reduced-density amorphous InGaZnO4 (ρ = 5.24 g cm⁻³), O atom (bonded to 2 Ga and 1 Zn; 2.96 Å from the defect) at an O vacancy (charge 0; the missing O was bonded to 2 Ga and 2 Zn; nearest metals Ga at 1.5 Å, Ga at 1.6 Å, Zn at 2.5 Å, Zn at 3.3 Å and Zn at 3.6 Å)
functional: r2SCAN meta-GGA
remark: such values missed their lab check; a learned potential made the glass
C_Q(¹⁷O): 5.25 MHz
η (EFG): 0.57